Q: What does PBEsol+SOC give for Ba2UMnS5O [I4mm] (remark: doubtful: the cell and its end members may not have kept one structure)?
A: The formation energy referenced to the Fm-3m phases of Ba2UMnO6 and Ba2UMnS6 is -6.085 meV per atom.